compound & case & theory & remark & adsorption energy E_ads (negative = exothermic) [eV] \\
\hline
RuO4 adsorbed on α-cristobalite SiO2(101) with 2.4 OSiMe3 and 2.4 OH per nm² & coverage 0.61 per nm², intact & r2SCAN+rVV10 & not checked against measurements; one of several forms of this termination; at best metastable, as a reacted form is lower in r2SCAN+rVV10 & -0.61 \\